Computed values

formula, symmetry, case, functional, remark, result
acetylacetone (enol) adsorbed on α-cristobalite SiO2(101) with 4.9 Si-CH3 per nm², -, "non-dissociative adsorption, θ = 0.61 nm⁻²", RPA@PBEsol//r²SCAN+rVV10, "not checked against measurements; at best metastable, as a reacted form is lower in r2SCAN+rVV10", "energy of adsorption, negative when adsorption is favorable -0.30 eV"
gaseous FeH2(CO)4, -, name: tetracarbonyldihydridoiron, ωB97M-V//ωB97X-D3(BJ), not checked against measurements; far from the other functionals, adiabatic EA (anion rearranges during geometry optimization) 0.36 eV
α-GaN, -, "H_i-Fe_Ga, q = +1, S = 5/2, approximately C_3v symmetry", hybrid DFT (HSE06), -, total iron spin population 3.99 electrons; total gallium spin population 0.09 electrons; total hydrogen spin population 0.03 electrons; total nitrogen spin population 0.88 electrons
gas-phase GaClBr fragmenting into GaCl and atomic bromine, -, -, ωB97M-V//ωB97X-D3(BJ), not checked against measurements, BDE at 0 K 1.36 eV
RhNiP, P-62m, structure optimized with r2SCAN, DFT (PBEsol), -, mean Fermi velocity vF 3.16 ×10⁵ m/s
amorphous InGaZnO4 containing an H_i defect, -, "168-atom cell, configuration 4", DFT (r2SCAN), a learned potential made the glass; not checked against measurements; the RPA puts such levels lower in energy, conduction band minimum minus the (+1/-1) transition level from the lowest formation energy over sites in each charge state (only the hydride included for -1) -1.03 eV
clean Ru(0001) surface, -, "reaction Ru(dmpd)2 → C14H21Ru* + H* (by C-H scission; Ru(dmpd)2 = bis(2,4-dimethylpentadienyl)ruthenium), surface cell area 1.01 nm², p = 10 Pa", transition-state theory on rev-vdW-DF2//r²SCAN+rVV10, this method missed its lab check on sticking probabilities; crowded by its periodic images; the adsorbed molecule has a nearly broken bond, "log10 of the net turnover frequency in s⁻¹ at 150 °C, neglecting competing reactions 4.2; log10 of the net turnover frequency in s⁻¹ at 250 °C, neglecting competing reactions 4.1; log10 of the net turnover frequency in s⁻¹ at 350 °C, neglecting competing reactions 4.1; log10 of the net turnover frequency in s⁻¹ at 450 °C, neglecting competing reactions 4.1"
an extra Ga atom in organosilicate glass (SiCOH) with CH2 as a quarter of its bridges, -, "charge +2, mean over cells' lowest sites", DFT (r2SCAN), this method missed its lab check; the glass is a bond-switching model, separation of the gallium atom from its closest neighbor 2.02 angstrom